DFT results

## (11-20)-oriented γ-potassium nitrate surface, 5.5 Å thin film
DFT-r2SCAN results
γ_surf: 0.2 J m⁻²

## (0001)-oriented hcp nickel surface (P6₃/mmc, #194), 11.9 Å thin film
DFT-PBE results
remark: doubtful: it includes the strain energy of another functional's geometry
γ_surf: 1.8 J m⁻²
experiment: Ni (phase not stated): mean surface energy 1.81 J/m² (at melting point)

## (11-20)-oriented MgCd₃S₂Te₂ surface (R3m, #160), 4.3 Å thin film
DFT-PBE results
remark: doubtful: it includes the strain energy of another functional's geometry
γ_surf: 0.2 J m⁻²

## (11-20)-oriented Mn₂STe surface (R3m, #160), 6.3 Å thin film
DFT-PBE results
γ_surf: 0.3 J m⁻²

## CdZn4Se5 (R3m), (11-20) surface, 4.0 Å film
DFT-PBE results
remark: doubtful: it includes the strain energy of another functional's geometry
γ_surf: 0.2 J m⁻²

## Ru2B3 (P63/mmc), (10-10) surface, 10.0 Å film
r²SCAN+D3(BJ)-ATM results
γ_surf: 2.9 J m⁻²

## Nb2CN (P-6m2), (11-20) surface, 8.9 Å film
DFT-PBE results
remark: doubtful: it includes the strain energy of another functional's geometry
γ_surf: 2.7 J m⁻²

## (110)-oriented Fe₃Sn surface (Fm-3m, #225), 8.4 Å thin film
SevenNet-0 (machine-learned potential) results
γ_surf: 1.1 J m⁻²

## (11-20)-oriented ScAgS₂ surface (R3m, #160), 7.4 Å thin film
RPBE results
remark: doubtful: it includes the strain energy of another functional's geometry
γ_surf: 0.3 J m⁻²

## (100)-oriented Co₂GeSi surface (P2₁, #4), 4.5 Å thin film
DFT (LDA) results
remark: doubtful: it includes the strain energy of another functional's geometry
γ_surf: 1.9 J m⁻²

## (10-10)-oriented wurtzite zinc sulphide surface (P6₃mc, #186), 9.8 Å thin film
Stillinger-Weber (force field) results
γ_surf: 1.0 J m⁻²

## Ta3Nb2 (C2/m), (001) surface, 10.3 Å film
DFT-PBE results
remark: doubtful: it includes the strain energy of another functional's geometry
γ_surf: 2.3 J m⁻²

## NiAs-type SnCu (P63/mmc), (10-10) surface, 14.3 Å film
DFT-PBEsol results
γ_surf: 1.0 J m⁻²

## (110)-oriented RuIrZnSn surface (P4mm, #99), 8.8 Å thin film
PET-MAD-S 1.6 (machine-learned potential) results
γ_surf: 1.5 J m⁻²

## (100)-oriented NbW₂Mo₂ surface (C2/m, #12), 13.1 Å thin film
DFT-PBE results
γ_surf: 3.4 J m⁻²

## (11-20)-oriented ScCuTe₂ surface (P3m1, #156), 8.5 Å thin film
DFT-PBE results
γ_surf: 0.4 J m⁻²